DFT results

* tetragonal B2PAs (space group P-4m2), at p = 16 GPa: r2SCAN+D3(BJ)-ATM lowest optical phonon at the zone centre (negative if imaginary) 258.3 cm⁻¹, mean electronic relative permittivity 8.968, long-wavelength refractive index (mean over directions) 2.995
* ZnCd2Se3 (space group I212121): HSE06 volume 24.0 Å³/atom
* CoS (space group P63/mmc), on the lattice of TaS: PBEsol+DMFT largest lasting moment of a d shell in the paramagnet 1.393 μB, largest instantaneous moment of a d shell 1.875 μB, mass enhancement of the quasiparticles 3.522
* rhombohedral sodium radium phosphide Na4RaP2 (space group R-3m), [1-100] axis strained by -3%, remaining dimensions unchanged: N12-SX theoretical smallest direct gap 1.452 eV, energy relative to the unstrained cell 6.069 meV/atom, uniaxial stress, positive in tension -2.384 GPa
* W8NbMo (space group P-1): HSE12s+SOC (remark: doubtful) density of states within about 0.2 eV of the Fermi level 0.309 states/eV per atom
* TiBiTe2 (space group P-6m2): TM formation energy -0.46 eV/atom
* cubic niobium oxide NbO (space group Pm-3m), under biaxial strain of +2% in the (110) plane: SevenNet-0 (machine-learned potential) lowest optical phonon at the zone centre (negative if imaginary) 50.57 cm⁻¹
* tetragonal barium platinum oxide Ba3PtO4 (space group I4/mmm): HISS (remark: doubtful) hole mass (harmonic mean over directions) 2.682 m_e